Computed values

crystal	space group	system	experiment	functional	remark	result
orthorhombic InB4N5	Imm2	-	-	DFT-r2SCAN	-	me* 0.51 mₑ
LiScSn2O6	R3	-	-	DFT-PBEsol	-	elastic stiffness c33 221.5 GPa; elastic stiffness c44 76.30 GPa; VRH Poisson's ratio 0.278; polycrystalline P-wave velocity 6.573 km/s; polycrystalline shear wave velocity 3.644 km/s; θD from elastic constants 535.2 K
monoclinic Au2GeSe3	Cc	-	-	DFT (LDA)	doubtful: it includes the strain energy of another functional's geometry	formation energy per atom 0.0 eV per atom
CoPtNi2Cu4	I4mm	-	-	DFT-r2SCAN	-	elastic stiffness c44 92.56 GPa; largest atomic spin magnetic moment 2.117 μB
IrAl8	I4/mmm	at 5 GPa	-	DFT-HSE06	-	volume per atom 15 A^3/atom
tetragonal ordered Cd0.4Zn0.6Se	I-4m2	-	-	r2SCAN0	-	computed smallest direct gap 2.828 eV
trigonal LaTiNi2Ge2	P-3m1	+3% (0001) biaxial strain	-	DFT-r2SCAN	-	unit cell dimension a 4.232 Å; c-axis length 6.957 Å; density ρ 6.916 g/cm³; ⟨dNN⟩ 2.622 Å; minimum first-shell coordination distance d_min of Ge 2.467 Å; maximum distance from Ge to its first-shell neighbors 2.827 Å
2H-GaS	-	ε_[11-20] = -1.5%, uniaxial	-	r2SCAN+D3(BJ)	-	me* 0.46 mₑ
tetragonal Cu2ZnHfS4	I-4	-	-	PET-OMat-S (machine-learned potential)	-	elastic stiffness c44 28.47 GPa; VRH Poisson's ratio 0.369; polycrystalline P-wave velocity 4.468 km/s; polycrystalline shear wave velocity 2.033 km/s; θD from elastic constants 250.9 K
6H-SiC	P63mc	+3.6% shear strain between [11-20] and [1-100]	unstrained SiC (α, 6H, P63mc): refractive index 2.67	HSE06+BSE	-	n_BSE(589 nm) 2.658
Ca3Au2AgTl3	P-62m	-	-	DFT-r2SCAN	-	unit cell dimension a 8.139 Å; c-axis length 3.853 Å; density ρ 9.279 g/cm³; ⟨dNN⟩ 3.012 Å; minimum first-shell coordination distance d_min of Ca 3.142 Å; maximum distance from Ca to its first-shell neighbors 3.853 Å
IrRhZnAl	P42/mmc	-	-	DFT-PBEsol	-	volume per atom 13 A^3/atom